Within r²SCAN, a tantalum substitutional on indium in wurtzite indium arsenide (space group P6₃mc, hexagonal) (4.17% Ta-doped) (remark: doubtful: the moment doesn't fit the electron count, so bands are partly filled on this k-mesh) is found to have a total magnetization of the cell of 1.75 Bohr magnetons and a largest local magnetic moment (spin contribution) of 0.943 Bohr magnetons. Within HSE06, the (100) surface of AgCd2AlS4 (space group I-42m) (8.6 Å film) is found to have an ionization potential (IP) of 6.89 eV. Sn substituting for In in SrPtIn (space group P31m) (1 in 9) was studied in HSE12, where its DOS within ~0.4 eV of E_F equals 0.377 states/eV per atom. Within HISS, an intermetallic NiAl₄(110) slab (space group I4/mmm, tetragonal) (5.9 Å thick film) is found to have an E_vac − E_F of 4.55 eV. Within r²SCAN, a (111) film of titanium indium nitride (Ti₆In₂N) (film thickness ~10 Å, plane indexed on the ordered lattice, Sc replacing the outermost In atoms) is found to have a DOS within ~0.2 eV of E_F of 0.962 states/eV per atom, a spin polarization near E_F of 15.81 % and a largest local magnetic moment (spin contribution) of 0.726 Bohr magnetons. an intermetallic Ti₃W₃Al₂(101̄0) slab (space group R32, rhombohedral) (6.1 Å thick film) was studied in r²SCAN, where its average nearest-neighbour interatomic distance equals 2.588 Å, its vertical distance between the film's topmost and bottommost nuclei equals 4.874 Å and its minimum interatomic distance equals 2.513 Å. hafnium zirconium sulfide (HfZr₃S₈) (space group Cm, monoclinic) was studied in r2SCAN+D3(BJ), where its ρ equals 4.294 g/cm³, its average nearest-neighbour interatomic distance equals 2.551 Å, its cell length a equals 24.46 Å, its cell parameter along the b axis equals 3.660 Å, its lattice constant c equals 6.338 Å and its ∠(a, c) of the conventional cell equals 105.0 degrees. Within HSE06, a (001) film of yttrium scandium antimonide (YScSb₂) (parent-cubic {110} orientation, thickness of about 8 Å, with replacement of the outermost antimony by phosphorus) is found to have a computed direct band gap of 0.927 eV. Within PBEsol, a tin substitutional on bismuth in yttrium bismuth oxide (YBiO₃) (space group C2/c, monoclinic) (on 1 of 8 sublattice sites) is found to have a substitution energy E_sub of 0.36 eV. Within HSE06, neutral interstitial indium in Al₄In₄As₃Sb₅ (space group Cm, monoclinic) (relative to the pure elements, supercell of 32 atoms) (remark: doubtful: it includes the strain energy of another functional's geometry) is found to have a formation enthalpy of 3.15 eV. Within r²SCAN, neutral copper at an interstitial site in melilite-type MnSr₂Si₂O₇ (48-atom supercell) is found to have a total magnetization of the cell of 19 Bohr magnetons and a largest local magnetic moment (spin contribution) of 4.183 Bohr magnetons. Within PBEsol, neutral vanadium on the indium site in intermetallic V₆MnIn (space group Pm3̄, cubic) (32-atom supercell) is found to have a DOS within ~0.4 eV of E_F of 0.994 states/eV per atom. Within HSE06, neutral hydrogen at an interstitial site in magnesium zinc oxide (MgZn₅O₆) (space group P4̄m2, tetragonal) (relative to the pure elements, supercell of 48 atoms) (remark: doubtful: it includes the strain energy of another functional's geometry) is found to have a formation enthalpy of 1.67 eV. Zr3Ti3GeSi2 (space group P31m) was studied in PBEsol, where its DOS within ~0.4 eV of E_F equals 0.776 states/eV per atom. Within r2SCAN+D4, chalcopyrite BeSiAs₂ is found to have an average volume per atom of 18.8 A^3/atom. The (111) surface of USn3 (space group Pm-3m) (7.9 Å film) was studied in r²SCAN (remark: not the ground state), where its spin polarization near E_F equals -5.36 % and its largest local magnetic moment (spin contribution) equals 2.487 Bohr magnetons. Within HSE06+D3(BJ), a neutral gallium vacancy (next to 1 In and 3 Se) in Ga₃InSe₃S (space group R3m, rhombohedral) (relative to the pure elements, supercell of 32 atoms) (remark: doubtful: it includes the strain energy of another functional's geometry) is found to have a formation enthalpy of 2.99 eV. Hf substituting for W in TaWMo3N5 (space group P3m1) (1 in 4) was studied in r²SCAN (remark: doubtful), where its substitution energy E_sub equals -3.58 eV. Within PBEsol, the (110) surface plane of niobium telluride (Nb₂Te₃) (space group P2₁/m, monoclinic) (9.5 Å thick film) is found to have an ionization potential (IP) of 3.82 eV. Within PBEsol+D3(BJ), a neutral Ge vacancy (next to 3 Ge and 1 Sn) in SnSiGe2 (space group P3m1) (32-atom cell) is found to have a DOS within ~0.4 eV of E_F of 0.221 states/eV per atom. intermetallic NbMoW₂ (space group Imm2, orthorhombic) was studied in PBEsol, where its speed of sound (longitudinal, polycrystalline) equals 5.523 km/s, its isotropic aggregate V_S equals 2.930 km/s and its Debye temperature Θ_D from the average sound velocity equals 387.1 K. Rb3KSn2I12 (space group P1) was studied in rSCAN (remark: doubtful: it includes the strain energy of another functional's geometry), where its mixing energy relative to K₂SnI₆ and Rb₂SnI₆ in the P21/c structure equals 1.149 meV/atom. Within r2SCAN+SOC, the (010) surface plane of cesium palladium sulfide (Cs₂PdS₂) (space group Immm, orthorhombic) (18.4 Å thick film) is found to have an ionization potential (IP) of 3.81 eV. calcium magnesium copper phosphide (CaMgCu₂P₂) (space group P3̄m1, trigonal) was studied in r2SCAN+D4, where its average volume per atom equals 16.5 A^3/atom.